Compound	Space group	System	Theory	Remark	Result
HfZrSnSe6	-	ultrathin sheet	HSEsol	-	computed band gap Eg 0.70 eV
HfZrNbN3	#44	-	SevenNet-0 (machine-learned potential)	-	minimum optical phonon frequency ω_min at the Γ point (imaginary modes negative) -68.77 1/cm
KCrO2	#12	(100) plane strained biaxially by +1%	DFT-PBEsol	-	maximum first-shell bond length around oxygen 2.029 Å; strain component in the direction normal to (100) -0.867 %
YInF6	P4/mmm	-	GW (G0W0@PBEsol)	-	computed direct gap Eg,dir 8.815 eV
Hf2SnSiO8	#44	-	RPBE	doubtful: it includes the strain energy of another functional's geometry	energy relative to the Cmm2 ordering -8.484 meV per atom
ZrTiN2	#123	-	DFT-PBEsol	-	average DOS within approximately ±0.2 eV of the Fermi level 0.404 states/eV per atom; Fermi velocity averaged over the Fermi surface 7.516 10⁵ m/s; ΔE relative to C2/m 20.87 meV per atom
PtNiSi	#156	-	DFT-PBE	-	cell length a 3.897 Å; lattice parameter c 6.272 Å; density ρ 11.35 g/cm³; ⟨dNN⟩ 2.342 Å
Ge2Bi2SeSTe3	Cm	-	DFT-PBEsol	-	cell volume per atom 29.0 Å3/atom